Computed values

| formula | case | method | remark | result |
|---|---|---|---|---|
| CO2 adsorbed on the W (110) facet | - | optB88-vdW//rev-vdW-DF2 | the same calculation in rev-vdW-DF2 missed its lab check | energy of adsorption (negative = exothermic) -1.58 eV; ΔE_f (vs. H2O(g), CH4(g), H2(g)) 0.29 eV |
| BH3 on bare TiO2 anatase (101) | undissociated, 0.86 molecules/nm² | rev-vdW-DF2//r2SCAN+rVV10 | not checked against measurements; counts from the monomer, though the vapour can be largely dimers | adsorption energy, defined as E(adsorbate/surface) − E(surface) − E(free adsorbate) -1.46 eV |